DFT results

Compound  Symmetry  System  Functional  Shortest Sn–Sn distance [Å]  Minimum interatomic distance r_min for Sn-Cu pairs [Å]  Minimum interatomic distance r_min for Sn-Al pairs [Å]  Shortest Cu–Cu distance [Å]  Minimum interatomic distance r_min for Cu-Al pairs [Å]  Shortest Al–Al distance [Å]
CuAl2  I4/mcm  randomly placed Sn atoms on Al sites, 6.2 per 100 lattice sites, or 9% of the Al sites  PBEsol  2.90  2.61  2.72  2.41  2.48  2.64